{"compound": "bare wurtzite ZnO(10-10)", "system": "surface Zn atom (bonded to H and 2 O; 0.3 Å above the adsorbate-free surface's top heavy atom) beside reacted SiH4 (split into SiH3 (on O) and H (on Zn)), coverage 0.75 per nm²", "method": "HSE06 ΔSCF on r2SCAN+rVV10 geometries", "remark": "its lab check passed, but had no case like this; other products may be lower", "Zn 2p3/2 binding energy shift relative to the substrate peak [eV]": 0.48}